At the r²SCAN+rVV10 level, ordered GaSb0.1P0.9 in Cm shows a density of 4.38 g cm⁻³, a formation energy ΔE_cp relative to the most competing phases of 37 meV/atom and an E_coh of 3.70 eV per atom.

At the r2SCAN meta-GGA level, Ba1 C2 Ni1 in P4/mmm shows a density of 4.31 g cm⁻³, an E_coh of 5.60 eV per atom and a N(E_F) of 0.131 per eV per atom.